Simulation summary

Ti3NbC4 in Cmmm, orthorhombic
functional: r²SCAN+rVV10
bulk modulus: 280 GPa

Os3PtAl4 in Pmmm, orthorhombic
functional: r²SCAN
bulk modulus: 244 GPa